{"compound": "Ta2NbMo2Rh", "space_group": "I4/mmm", "method": "PET-MAD-S 1.6 (machine-learned potential)", "bulk modulus [GPa]": 193}
{"compound": "MnPd2Pt", "space_group": "P4/mmm", "method": "PBEsol", "bulk modulus [GPa]": 203}
{"compound": "cubic SnK2H6", "space_group": "Fm-3m, no. 225", "method": "LDA", "bulk modulus [GPa]": 20}
{"compound": "cubic AlY3N", "space_group": "Pm-3m, no. 221", "method": "LDA", "bulk modulus [GPa]": 101}
{"compound": "cubic Tl2SCl6", "space_group": "Fm-3m, no. 225", "method": "PET-OMAD-S (machine-learned potential)", "bulk modulus [GPa]": 20}
{"compound": "orthorhombic Bi3Al5Se3", "space_group": "Pmm2, no. 25", "method": "PBEsol", "bulk modulus [GPa]": 30}
{"compound": "Y3PtZn2", "space_group": "P4/mmm", "method": "PBEsol", "bulk modulus [GPa]": 81}
{"compound": "rhombohedral ZnSb2Se", "space_group": "R3m, no. 160", "method": "PET-OMAD-S+D3(BJ) (machine-learned potential)", "bulk modulus [GPa]": 45}
{"compound": "orthorhombic CoW2", "space_group": "Fmmm, no. 69", "method": "PBEsol", "bulk modulus [GPa]": 310}
{"compound": "tetragonal GaPt2Mg", "space_group": "P4/mmm, no. 123", "method": "HSE06", "bulk modulus [GPa]": 169}
{"compound": "monoclinic AgCuGeS2Te", "space_group": "Cm, no. 8", "method": "PBEsol", "bulk modulus [GPa]": 66}
{"compound": "orthorhombic AgCu", "space_group": "Pmmn, no. 59", "method": "EAM (force field)", "bulk modulus [GPa]": 111}
{"compound": "In2B2NSb3", "space_group": "P3m1", "method": "PET-OMAD-S (machine-learned potential)", "bulk modulus [GPa]": 63}
{"compound": "Sr2AsCl", "space_group": "R-3m", "method": "vdW-DF2", "bulk modulus [GPa]": 29}
{"compound": "tetragonal Ga2InMg9", "space_group": "P4/mmm, no. 123", "method": "PBEsol", "bulk modulus [GPa]": 44}
{"compound": "monoclinic Cd2KCsAsP", "space_group": "C2/m, no. 12", "method": "PET-MAD-S 1.6 (machine-learned potential)", "bulk modulus [GPa]": 31}
{"compound": "rhombohedral Zr5TiC3", "space_group": "R3, no. 146", "method": "SevenNet-0 (machine-learned potential)", "bulk modulus [GPa]": 119}
{"compound": "cubic SnZnCuRu", "space_group": "F-43m, no. 216", "method": "HSE06", "remark": "doubtful: differences from other cells or methods may come from unequal k-meshes, smearings or other settings", "bulk modulus [GPa]": 151}
{"compound": "tetragonal Ru3Nb2Mg", "space_group": "P4/mmm, no. 123", "method": "PET-OMat-S (machine-learned potential)", "bulk modulus [GPa]": 163}
{"compound": "tetragonal Y4CS3", "space_group": "I4/mmm, no. 139", "method": "PET-OMAD-S (machine-learned potential)", "bulk modulus [GPa]": 94}
{"compound": "LiZnBO3", "space_group": "P-1", "method": "MACE-MPA-0+D3(BJ) (machine-learned potential)", "bulk modulus [GPa]": 69}
{"compound": "tetragonal GaAg2Ti3", "space_group": "P4/mmm, no. 123", "method": "PBEsol", "bulk modulus [GPa]": 129}
{"compound": "tetragonal ZrSc3", "space_group": "P4/mmm, no. 123", "method": "PET-OMAD-S (machine-learned potential)", "bulk modulus [GPa]": 57}
{"compound": "tetragonal CoMg5", "space_group": "P4/mmm, no. 123", "method": "MACE-MPA-0 (machine-learned potential)", "remark": "doubtful: it relaxed to a cell whose proportions differ from the given one's by over 8%", "bulk modulus [GPa]": 45}
{"compound": "orthorhombic AuRb2Cs2I3", "space_group": "Cmmm, no. 65", "method": "PET-MAD-S 1.6+D3(BJ) (machine-learned potential)", "bulk modulus [GPa]": 10}
{"compound": "LaMnGa", "space_group": "P4/nmm", "method": "r2SCAN", "remark": "not the ground state; doubtful", "bulk modulus [GPa]": 53}
{"compound": "tetragonal Ga2ZrSi", "space_group": "P4/mmm, no. 123", "method": "HSE06", "bulk modulus [GPa]": 109}
{"compound": "trigonal Zn2NaRbP2", "space_group": "P-3m1, no. 164", "method": "PET-OMat-S (machine-learned potential)", "bulk modulus [GPa]": 39}
{"compound": "tetragonal Zn4S2SeTe", "space_group": "P-4m2, no. 115", "method": "PBEsol", "bulk modulus [GPa]": 66}
{"compound": "LuTaO4", "space_group": "Cmc21", "method": "PBEsol", "bulk modulus [GPa]": 107}
{"compound": "tetragonal RhCaP", "space_group": "I4_1md, no. 109", "method": "MACE-MPA-0 (machine-learned potential)", "bulk modulus [GPa]": 94}
{"compound": "kesterite ZnAg2SiS4", "method": "PET-OMat-S (machine-learned potential)", "bulk modulus [GPa]": 61}